Simulation summary

bare Ru(0001) surface, surface Ru atom (bonded to 9 Ru, and to Cl and Mo of the adsorbate; 0.1 Å above the adsorbate-free surface's top heavy atom; one of 2 alike) beside the adsorbed product of the step MoCl3* → MoCl2* + Cl* (earlier: MoCl5 dissociates at its bond to Cl, then the fragment gives Cl to the face), surface coverage 0.99 nm⁻² by r²SCAN on r²SCAN+rVV10 geometries (remark: the product may have lower forms) => Bader charge of Ru (ground state) 0.08 e, Bader charge of Ru (with the core hole, counting its charge) -0.20 e, range of the initial-state Ru 3d5/2 shifts over the like atoms (highest less lowest) 0.05 eV
bare (110) face of RuAl, surface Ru atom (bonded to H, 6 Al and 4 Ru, and to C of the adsorbate; level with the adsorbate-free surface's top heavy atom) beside reacted SiMe3(NHSiMe3) (split into C5H16NSi2 (on Ru) and CH3 (on Ru)), surface coverage 1.00 nm⁻² by r²SCAN on r²SCAN+rVV10 geometries (remark: other products may be lower) => Bader charge of Ru (ground state) -1.65 e, Bader charge of Ru (with the core hole, counting its charge) -1.52 e